At the r²SCAN+rVV10//rev-vdW-DF2 level, the reaction HCOOH* → HCOO* + H* on Ir(111) precovered with 1.9 hfac per nm² (1.61 nm² cell, hfac: hexafluoroacetylacetonate) (remark: the same calculation in rev-vdW-DF2 missed its lab check on clean surfaces' barriers; any barrier to entering the layer is left out) shows a transition-state energy relative to the gas-phase reactant of -0.50 eV.

According to rev-vdW-DF2, H2O* → OH* + H* on Ru(0001) at a DMPD precoverage of 1.3 nm⁻² (1.59 nm² cell, dmpd: 2,4-dimethylpentadienyl) (remark: this method missed its lab check on clean surfaces' barriers; any barrier to entering the layer is left out) has a transition-state energy relative to the gas-phase reactant of 0.12 eV.

At the r²SCAN+rVV10//rev-vdW-DF2 level, the reaction MoH2Cp2* → MoH2(cyclo[CCHCHCHCH])(Cp)* + H* on Mo(110) precovered with 10.3 CO per nm² (1.75 nm² cell) (remark: the same calculation in rev-vdW-DF2 missed its lab check on clean surfaces' barriers; the barrier may be far too high, as the path may not begin at the reactant's lowest pose; any barrier to entering the layer is left out) shows a transition-state energy relative to the gas-phase reactant of -1.60 eV.

At the RPBE//rev-vdW-DF2 level, the dissociation step *RhCl(CO)2 → *RhCl(CO) + *CO on O/Rh(211) with 7.5 O atoms per nm² already on the surface (1.07 nm² cell) (remark: the barrier may be too high, as the path starts above the reactants' lowest state; the layer rearranges into a higher form than its reference, and a lower one may exist) shows a transition-state energy relative to the gas-phase reactant of -0.41 eV and a ΔE_TS relative to the clean surface (gas-phase reference for both) of 2.21 eV.